First-principles data

Q: What does PBEsol give for the (11-20) surface of delta-WN in P-6m2 (5.7 Å film)?
A: The density of electronic states g(E) within roughly 0.2 eV on either side of the Fermi level is 0.333 states/eV per atom.

Task: estimate the PBE result for a TiSi(010) slab in Cmmm, orthorhombic (8.4 Å thick film).
Answer: density of electronic states g(E) within roughly 0.2 eV on either side of the Fermi level 0.873 states/eV per atom